OFR2 gives GeIn<sub>4</sub>STe<sub>6</sub> (P-3m1) (remark: doubtful: it includes the strain energy of another functional's geometry) a ΔE<sub>f</sub> of -0.30 eV atom⁻¹.
r2SCAN+D3(BJ)-ATM gives Ta<sub>3</sub>SnGe<sub>5</sub> (tantalum tin germanide) (C2) (remark: doubtful: it includes the strain energy of another functional's geometry) a ΔE<sub>f</sub> of -0.14 eV atom⁻¹.
PET-OMat-S (machine-learned potential) predicts that MgNb<sub>2</sub>S<sub>4</sub> (magnesium niobium sulfide) (Pnnm) has a ΔE<sub>f</sub> of -1.25 eV atom⁻¹.
r2SCAN meta-GGA gives Ta<sub>2</sub>W<sub>7</sub> intermetallic (P-3m1) a ΔE<sub>f</sub> of -0.08 eV atom⁻¹.
r2SCAN meta-GGA predicts that Y4Ag2ZnGa (R-3m) has a ΔE<sub>f</sub> of -0.45 eV atom⁻¹.
PET-MAD-S 1.6+D3(BJ) (machine-learned potential) gives PbHg<sub>2</sub>ZnTe<sub>4</sub> (lead mercury zinc telluride) (P-4m2) a ΔE<sub>f</sub> of -0.27 eV atom⁻¹.
HSE06 hybrid DFT gives Lu3Zn4Si2 (P-62m) a ΔE<sub>f</sub> of -0.58 eV atom⁻¹.
RPA@r2SCAN predicts that CuCdAlSe<sub>3</sub> (copper cadmium aluminum selenide) (Cm) has a ΔE<sub>f</sub> of -0.79 eV atom⁻¹.
PET-OMat-S (machine-learned potential) gives KGdTe<sub>4</sub> (potassium gadolinium telluride) (P4/nbm) a ΔE<sub>f</sub> of -0.96 eV atom⁻¹.
SOGGA11 gives Sc3ZrPd2 (P4/mmm) a ΔE<sub>f</sub> of -0.59 eV atom⁻¹.
GGA-PBEsol gives RbBe<sub>4</sub>As<sub>2</sub>P (C2/m) a ΔE<sub>f</sub> of -0.23 eV atom⁻¹.
PET-MAD-S 1.6 (machine-learned potential) predicts that Ga<sub>2</sub>Al<sub>2</sub>As<sub>3</sub>Sb (R3m) has a ΔE<sub>f</sub> of -0.42 eV atom⁻¹.
MS-B86bl gives hexagonal B2Ru3U (P6/mmm) a ΔE<sub>f</sub> of -0.42 eV atom⁻¹.
DFT-LDA gives MnFe<sub>3</sub>PdNi intermetallic (Pm) (remark: doubtful: it includes the strain energy of another functional's geometry) a ΔE<sub>f</sub> of 0.14 eV atom⁻¹.
r2SCAN meta-GGA predicts that pyrochlore Lu<sub>2</sub>Pt<sub>2</sub>O<sub>7</sub> has a ΔE<sub>f</sub> of -2.25 eV atom⁻¹.
SCAN+rVV10 gives Nb<sub>3</sub>CrN<sub>4</sub> (niobium chromium nitride) (R-3m) (remark: doubtful: it includes the strain energy of another functional's geometry) a ΔE<sub>f</sub> of -1.08 eV atom⁻¹.